DFT results

* gallium nitride (GaN), Fe_{Ga}-F_{N} pair, charge +1, spin 2, about Cs symmetry, nucleus: Ga with 4 N at 1.91 to 1.95 Å, 3.31 Å from the atom with the most spin: DD-PBE0 on HSE06 geometries (remark: the isotropic part lacks core polarization) A_iso(⁶⁹Ga) 13.3 MHz, ⁶⁹Ga anisotropic hyperfine parameter b (A∥ = a + 2b) 1.06 MHz
* bare Ir(111), ordered monolayer of the alcohol C4H10O (R-OH → RO* + ½ H2, R = butyl), 3.93 molecules per nm², 1 per cell: rev-vdW-DF2 (remark: this kind of calculation missed its lab check; such changes were mostly too negative) ΔΦ -1.10 eV
* sapphire (alumina), Va_{Al}-Ca_{Al} pair, charge -2, atom: O with 1 O at 1.49 Å, 2 Al at 1.87 to 1.93 Å and 1 Ca at 2.16 Å, 1.8 Å from the defect: r2SCAN ΔSCF (remark: such values missed their lab check) initial-state contribution to the O 1s core-level shift relative to the perfect crystal 1.93 eV
* parallel bilayer of GaSe-type AlSe in AbbA BccB stacking, stacking order: bottom → top, anions: uppercase: optB86b-vdW (remark: not checked against measurements; sensitive to the choice of valence shells) spacing of the atomic planes bounding the van der Waals gap 3.278 angstrom
* h-BN (P63/mmc), Mg on B's site, at the measured lattice, charge 0, spin 1/2, about C1 symmetry, nucleus: B with 3 N at 1.42 to 1.45 Å, 1.42 Å from the atom with the most spin: r2SCAN on HSE06 geometries (remark: in a test radical the isotropic part was over 25% off the all-electron value) isotropic ¹¹B hyperfine coupling constant -17.1 MHz, b(¹¹B) (A∥ = a + 2b) 3.99 MHz
* magnesium oxide (MgO), Va_{O}-N_{O} pair, charge +2, spin 1/2, about C2 symmetry, nucleus: O with 6 Mg at 2.06 to 2.18 Å, 2.89 Å from the atom with the most spin, mean of 2 alike: HSE06 hybrid DFT p-projected spin magnetization within the atom's PAW sphere 0.021 electrons
* vacancy-compensated Zn-doped Pca2₁ Hf0.5Zr0.5O2, Zn on 3.12% of cation sites and vacancies on 1.56% of O sites, Zr16Hf15ZnO63 SQS (one configuration), (111) film strained biaxially by 0%, collective polarization reversal, anions crossing the cation planes, Pbcm-mediated: r2SCAN+rVV10 (remark: not checked against measurements) ferroelectric switching barrier 144.0 meV per formula unit, energy of the switched state referenced to the as-built state, dopants staying on the same sites 0.9 meV per formula unit, switched charge density along c divided by two (P_s) 66.6 μC/cm2, out-of-plane P_s 38.9 μC/cm2
* cubic SiC (3C, F-43m) with 3.12% of the silicon atoms replaced by titanium (1.5×10²¹ cm⁻³), non-SOC calculation, ordered array of neutral impurities, host at its undoped r2SCAN lattice constants: r2SCAN meta-GGA (remark: not checked against measurements) zone-folding-corrected conduction-band group velocity relative to the undoped band's, at the Fermi level that one electron per dopant would give 0.89, Bloch spectral weight of the unfolded CB where E_F would lie if each dopant donated one electron 86 %, fraction of conduction-band weight on titanium at the level one electron per dopant would fill to 16 %, fraction of the conduction band on the replaced host atom prior to doping, at the filling level for one electron per dopant 2.3 %
* InP (F-43m) with As on 1.56% of the P sites (3.1×10²⁰ cm⁻³), periodic array of neutral dopants, at the undoped r2SCAN+rVV10 lattice, no spin-orbit coupling: TASK on r2SCAN geometries (remark: the same calculation in HSE06 missed its lab check) calculated doping-induced change in the separation of the host-like conduction and valence band edges -0.011 eV
* additional B atom in a-Ta4N5, in one cell, at the most stable site, with nearby atoms N 1.44, N 1.44, N 1.47, Ta 2.55, Ta 2.56, Ta 2.77, Ta 2.85, Ta 3.01 Å away: r2SCAN meta-GGA (remark: a most stable site has a host atom moved to another place, and a lower one may have been missed; a learned potential made the glass) lowest of the three local vibrational mode (LVM) frequencies of B in the frozen host 578 cm⁻¹, partial-Hessian vibrational frequency (only the B atom displaced, middle of three modes) 965 cm⁻¹, frequency of the highest of three localized B vibrations with the host held fixed 990 cm⁻¹
* β-Ga2O3 (010), clean surface, reaction GaCl3(PEt3)* + PEt3(g) → GaCl3(PEt3)2* at a top Ga atom (originally bonded to 3 O), simulation cell with a 1.37 nm² cross-section parallel to the surface: ωB97M-V//r2SCAN+rVV10 (remark: not checked against measurements; a state may be metastable; crowded by its periodic images; the surface is metastable, as it has a lower form) energy of reaction for ligand uptake -0.51 eV
* bare GaAs(110), band of the Ga-O stretch of O bonded to Ga and Mo (mixed with the skeletal bend at Mo bonded to As, Cl and two O; skeletal bend at Ga bonded to three As and O; one mode per cell) at the reacting site after the step MoO2Cl2 → MoO2Cl* + Cl*, cell covering 1.4 square nanometres: rev-vdW-DF2 (remark: the product may have lower forms) mean internuclear distance r of the bonds taking part in the stretch 2.189 angstrom
* adsorbed SiICH3 splitting into adsorbed CH3 and SiI on tetragonal MoSi2(110) with Mo/Si termination: optB88-vdW//rev-vdW-DF2 (remark: the same calculation in rev-vdW-DF2 missed its lab check) E_TS − E_IS, with the adsorbed reactant as initial state 1.76 eV
* ZrB2 (P6/mmm), Ga migration by the vacancy mechanism, on Zr's site, paired with a vacancy of Zr: PBEsol on r2SCAN geometries (remark: not checked against measurements; activation energies built on it missed their lab check) migration barrier within the (001) plane 4.76 eV, upper bound on the migration barrier for three-dimensional diffusion 8.67 eV, maximum saddle-point energy of the dopant-moving jumps, with the lowest dopant–vacancy pair as zero 4.76 eV
* silicon (Si), Rh_{i} defect, charge +1, spin 1, about Td symmetry, nucleus: Rh with 10 Si at 2.45 to 2.75 Å, part of the defect and with the most spin: r2SCAN on HSE06 geometries atomic spin population (Voronoi partitioning) 0.693 electrons
* ferroelectric orthorhombic hafnium oxide, Ti_{Hf}-Mg_{Hf} pair, charge -1, spin 1/2, about C1 symmetry, nucleus: Mg with 7 O at 2.08 to 2.46 Å, part of the defect, 2.08 Å from the atom with the most spin: HSE06 hybrid DFT (remark: this charge is never the stable one; the electron may be partly the host's own; the isotropic part lacks core polarization) A_iso(²⁵Mg) 2.93 MHz, anisotropic ²⁵Mg hyperfine coupling constant b (A∥ = a + 2b) -0.25 MHz
* pre-reactive complex for the protonolysis reaction TiCl4 + CH3SH → Ti(CH3S)Cl3 + HCl in the gas phase, singlet state: ωB97X-D3(BJ) S_rel (298 K, 1 bar, separated reactants as zero) -145.9 J/(mol K), sum of Hirshfeld charges on the atoms of the first reactant -0.24 e
* a single Cr adatom on Al(111): r2SCAN+rVV10 (remark: this method missed its lab check on metal adatoms) ΔE_ads from the free atom (negative = exothermic) -2.025 eV
* the aqueous cleavage of the Si-C bond of SiF3-CH2OH (a cluster model of a low-k film, as made or after a plasma) by HF2⁻, 3 further explicit waters, etchant at 1 mol/L, associative path: PBE0-D3(BJ)/SMD//B3LYP-D4 (remark: this method missed its lab check) complexation free energy at 25 °C (reactant complex minus separated reactants) 25.5 kJ mol⁻¹, ΔG for forming the first intermediate, an adduct, from the separate reactants at 25 °C -17.9 kJ mol⁻¹, G(TS2) − G(separated reactants) for the Si–F bond-forming and H-transfer step at 25 °C 10.8 kJ mol⁻¹, second-intermediate free energy referenced to the free reactants (adduct, 25 °C) 3.3 kJ mol⁻¹, relative Gibbs free energy G_rel of TS3 versus separated reactants, Si-C bond breaking and H transfer, 25 °C 94.5 kJ mol⁻¹, product-complex free energy at 25 °C, referenced to the free reactants -118.5 kJ mol⁻¹
* hydroxylated wurtzite ZnO(10-10) with 3.0 terminal OH, 3.0 bridging OH and 3.0 H2O per nm², Ti atom (in Cl3Ti; bonded to 3 Cl, and to 2 O of the surface) of the adsorbed product of the step O-H* + TiCl4 → O-TiCl3* + HCl, surface coverage 0.75 nm⁻²: PBEsol ΔSCF on r2SCAN+rVV10 geometries (remark: not checked against measurements; the product may have lower forms; less sure, as electrons probably drifted into a level that the hole pulls down; less sure for a transition metal in a compound) Ti 2p3/2 chemical shift referenced to the titanium atom bonded to 4 Cl in the free TiCl4 molecule -3.18 eV
* H-covered Ru(0001) (θ = 1 ML, fcc sites), N atom (in C11H24N3Zr, which has no bond to the surface; bonded to 2 C and Zr; one of 2 alike) of reacted ZrCp(NMe2)3 (turned into C11H24N3Zr (with H from the slab, with no bond to the surface)), surface coverage 0.99 nm⁻²: r2SCAN ΔSCF on r2SCAN+rVV10 geometries (remark: not checked against measurements; other products may be lower; the hole is probably overscreened in this small cell; a charge-transfer final state, so the main line may lie higher) core-level N 1s binding-energy shift (relative to N bonded to 2 C and Zr in gaseous ZrCp(NMe2)3, a mean over 3 such atoms, after adding the adsorbate-free surface's work function) 1.47 eV, final-state (screening) part of the N 1s shift (relative to N bonded to 2 C and Zr in gaseous ZrCp(NMe2)3, a mean over 3 such atoms, after adding the adsorbate-free surface's work function) -1.23 eV
* argutite (germanium dioxide), Ni_{Ge} defect, charge -2, spin 1, about D2h symmetry, nucleus: Ge with 6 O at 1.81 to 1.93 Å, 2.84 Å from the atom with the most spin, mean of 2 alike: PBEsol on HSE06 geometries (remark: the isotropic part lacks core polarization) ⁷³Ge isotropic HF parameter a 3.87 MHz, ⁷³Ge anisotropic hf coupling A_aniso (A∥ = A_iso + 2A_aniso) -0.05 MHz
* P at the coincidence interface of Ru(0001) with two sheets of graphene, 1 solute atom/0.82 nm², supercell matching 13:16 surface cells, rotation θ = 13.9°, ε(graphene) = -1%, -1%: r2SCAN+rVV10 (remark: the same calculation in r2SCAN missed its lab check; an idealized interface, with no sites tried inside the graphene) change in work of separation per solute atom (Rice-Wang model, solute left on the graphene surface, negative for embrittlement) 4.94 eV, work-of-separation change per unit area (solute on the graphene free surface after fracture) 0.97 J/m2
* zinc-blende GaP (F-43m), Rh on Ga's site, net spin 3 μB at charge -1 and 2 μB at charge -2: DD-r2SCAN (remark: such values missed their lab check) structural relaxation energy of the q = -1 state from the atomic positions of the q = -2 state 0.19 eV, Huang–Rhys factor in charge state -1, starting from the geometry of charge state -2 11, effective phonon frequency ħΩ for charge state -1 in the -1/-2 configuration coordinate diagram 17 meV, structural relaxation energy of the q = -2 state from the atomic positions of the q = -1 state 0.19 eV, Huang–Rhys factor in charge state -2, starting from the geometry of charge state -1 11, effective phonon frequency ħΩ for charge state -2 in the -1/-2 configuration coordinate diagram 17 meV
* F/HfN(100) with 2.5 F atoms nm⁻² adsorbed on the originally clean surface, removal of one surface atom as HfF(g), simulation cell with a 0.81 nm² cross-section parallel to the surface: RPBE//r2SCAN+rVV10 (remark: not checked against measurements; an upper bound) ΔE_rem (minimum over sites found, any ligands supplied by the surface) 6.60 eV
* the aqueous cleavage of the Si-Si bond of Si(OH)3-SiH(SiH3)2 (a cluster model of silicon) by water, 3 further explicit waters, in pure water, associative path: ωB97M-V/SMD//B3LYP-D4 (remark: this method missed its lab check) gas-phase electronic contribution to ΔG‡ at 25 °C 26.6 kJ mol⁻¹, continuum solvation component of the Gibbs free energy barrier at 25 °C -1.1 kJ mol⁻¹, ΔZPE term of the free-energy barrier ΔG‡ at 25 °C 10.7 kJ mol⁻¹, thermal enthalpy part of the Gibbs energy barrier at 25 °C -5.1 kJ mol⁻¹, ΔG‡ − ΔH‡ at 25 °C (entropic term, −TΔS‡) 54.5 kJ mol⁻¹
* a 5-layer stack of WS2 in AbA BcB AbA BaB AbA stacking, sites lettered from the bottom, anions in capitals: optB86b-vdW (remark: not checked against measurements; this method probably binds layers somewhat too strongly) interlayer binding energy per van der Waals gap 25.26 meV Å⁻²
* ditungsten carbide (W2C) (No. 162), N at a vacancy trap on the C sublattice, most stable of the inequivalent C sites, N next to 6 W, C vacancy formation counted, N source NH3 → H2, removed C referenced to pure C: r2SCAN+rVV10 on rescaled r2SCAN geometries (remark: not checked against measurements) E_sol (no ZPE) 0.75 eV, ΔE_sol (with r2SCAN ZPE correction) 0.33 eV
* germanium (Ge) (No. 227), carbon interstitial at the 90° Shockley partial, Burgers vector 1/6⟨112⟩, line along ⟨110⟩, glide plane (111), core structure: glide set, with the double-period reconstruction, one defect per 16.1 Å of line: r2SCAN meta-GGA (remark: not checked against measurements) (+1/0) transition level above the bulk valence band maximum for the defect in bulk material 0.17 eV
* aluminum antimonide (AlSb) (No. 216), Al-site Au at the 30° Sb-core Shockley partial, Burgers vector 1/6⟨112⟩, line along ⟨110⟩, glide plane (111), core structure: glide set, with its core atoms paired along the line, one defect per 17.5 Å of line: HSE06 on r2SCAN geometries (remark: the same calculation in r2SCAN missed its lab check in Si; includes the potential of a charged line, which depends on the cell) E_b to the dislocation (E_b > 0 attractive), E_F at midgap, q_core = -1, q_bulk = -2 0.78 eV, dislocation binding energy of the defect with charge -1, positive if attractive 0.93 eV, dislocation binding energy of the defect with charge -2, positive if attractive 0.71 eV
* single Pt adatom on Cu(100) with both in-plane lattice constants reduced by 3%: r2SCAN+rVV10 d(ad–Cu), shortest, most stable site 2.44 angstrom, vertical distance above the outermost atom of the clean surface, at the minimum-energy site 1.73 angstrom, net Bader charge at the lowest-energy adsorption site -0.54 e, magnitude of the adatom's Hirshfeld magnetic moment (spin only) at the lowest-energy site 0.00 μB
* Ru/Au(111) (single adatom, 3% biaxial tensile strain): transition-state theory on RPBE with r2SCAN+rVV10's prefactor (remark: not checked against measurements; the adatom is metastable, as it's lower once it enters or rearranges the surface; only a scale, as the barrier is under 3 kT) per-path rate constant for hopping in the lowest-barrier direction at 25 °C 1.4e+11 s⁻¹, per-path rate constant for hopping in the lowest-barrier direction at 100 °C 2.5e+11 s⁻¹, per-path rate constant for hopping in the lowest-barrier direction at 250 °C 5e+11 s⁻¹, per-path rate constant for hopping in the lowest-barrier direction at 400 °C 7.3e+11 s⁻¹